First-principles data

compound & space group & case & functional & result \\
\hline
O$_6$ReSr$_2$Zn & I4/m & neutral oxygen vacancy & r2SCAN & change of the net moment by a vacancy 2 μB \\
La$_2$O$_9$Si$_3$ & P6$_3$/m & - & r2SCAN & electronic permittivity 2.98; lowest optical vibration at Γ 71 cm⁻¹; highest vibration at Γ, with the longitudinal shift 1088 cm⁻¹ \\
O$_8$P$_2$SrTi & C2/c & - & r2SCAN+rVV10 & formation energy -3.00 eV per atom \\
Hf$_{15}$MoO$_{32}$ (001) surface & Cm & - & r2SCAN & surface energy 1.24 J/m² \\
Fe4Co & I4/m & (210) surface & r2SCAN & work function 4.61 eV \\
In$_{16}$ReTi$_{47}$ & Cm & - & PBEsol & bulk modulus 120 GPa \\
CsYZnTe3 & Cmcm & (011) surface & r2SCAN+rVV10 & surface energy 0.40 J/m² \\
ErZn12 & I4/mmm & (001) surface & r2SCAN & work function 4.28 eV \\
CaNb$_4$O$_8$ (111) surface & Cm & - & r2SCAN & surface energy 0.73 J/m² \\
Co$_3$Si$_2$Th (11$\bar{2}$1) surface & P6/mmm & - & r2SCAN & work function 4.01 eV \\
PbZrF$_6$ (lead hexafluorozirconate) & Cmme & - & r2SCAN & net magnetic moment 0.00 μB per atom \\
SnTa$_8$ (010) surface & C2/m & slab: large & RPBE & adsorption energy of H by RPBE -0.93 eV; adsorption energy of OH by RPBE -1.672 eV; adsorption energy of H less that of OH by RPBE 0.74 eV \\
Cu$_3$S$_2$Se$_2$Ta & Cmm2 & - & r2SCAN & formation energy -0.66 eV per atom \\
Hf2Ge & I4/mcm & ion: Hf, by: vacancy, directions: 1 & a search for hops corrected in HSE06 (with a learned potential, which alone relaxed some or all structures) & migration barrier for Hf by vacancies along the easiest path, by HSE06 1.99 eV \\
AsCuSe (201) surface & Pnma & - & r2SCAN & surface energy 0.44 J/m² \\
Hg$_2$S$_2$TeZn & Cmc2$_1$ & - & r2SCAN+rVV10 & volume 26.1 Å³ per atom \\
Co$_8$Nb$_8$O$_{48}$Sr$_{15}$Zn & P1 & - & r2SCAN+U & formation energy -2.73 eV per atom \\
Ca3Cu6Sn5 & Immm & - & r2SCAN+rVV10 & volume 19.5 Å³ per atom \\
As$_4$Sc$_5$Te (10$\bar{1}$3) surface & P6$_3$/mmc & - & r2SCAN+rVV10 & surface energy 1.50 J/m² \\
CdGe$_7$In$_{16}$Te$_{32}$ & I$\bar{4}$ & - & PBEsol & theoretical band gap 0.53 eV \\
Hf$_3$Se$_2$ & I4/mmm & - & r2SCAN+D4 & volume 21.5 Å³ per atom \\
Ni$_{16}$O$_{32}$ScTi$_7$ & P$\bar{4}$3m & - & HSE06 & volume 10.4 Å³ per atom \\
BaSrTi$_2$O$_6$ (BST 50/50) & P4/mmm & (201) surface plane & r2SCAN & surface energy 1.19 J/m² \\
MgP$_2$Zn$_2$ & P$\bar{3}$m1 & - & r2SCAN+rVV10 & density 4.21 g/cm³; energy above competing phases -36 meV/atom; cohesive energy 2.94 eV/atom \\